{"compound": "Ru at the Σ7 (321)[-111] symmetric tilt grain boundary in fcc Cu", "system": "substituting for Cu, 4.18 solute atoms per nm²", "method": "GGA-PBEsol", "remark": "the functionals differ on the solute's moment", "magnetic moment of the Ru solute [μ_B]": 0.00}